DFT results

r2SCAN+rVV10 run on amorphous SiO2 with 4.1 OH per nm², band of the O-H stretch of hydrogen-bonded OH bonded to Si (one mode per cell) at the reacting site before the step O-H* + O-Ru(C5H5)* → (O)2Ru* + CpH (earlier: RuCp2 binds at O-H and loses Cp as CpH), 1.5 nm² cell (remark: such values missed their lab check in r2SCAN+rVV10; one small patch, and a learned potential made the glass) finished: harm. freq. = 3510 cm-1, harmonic band position after H → D exchange = 2563 cm-1